tetragonal Ba1 Ca1 O1 Sb2 Sr2 [I4mm] / DFT-r2SCAN / lattice constant a: 4.987 Å / lattice constant c: 17.69 Å / density: 4.622 g/cm³ / mean distance to the nearest neighbour: 2.832 Å / shortest distance between two atoms: 2.325 Å
tetragonal C1 Hf1 N1 Zr1 [P4mm], neutral nitrogen vacancy defect (next to 2 Hf and 4 Zr), cell size N_atoms = 48 / vdW-DF3-opt1 / density of states within about 0.4 eV of the Fermi level: 0.234 states/eV per atom
tetragonal N2 Ni1 Y2 [I4/mmm], (110) face, 9.7 Å thick layer / DFT-HSE06 (remark: doubtful: it includes the strain energy of another functional's geometry) / surface energy: 1.14 J/m²
tetragonal Sn1 Zr2 [I4/mmm], (101) face, 13.8 Å thick layer / GAM / density of states within about 0.2 eV of the Fermi level: 0.848 states/eV per atom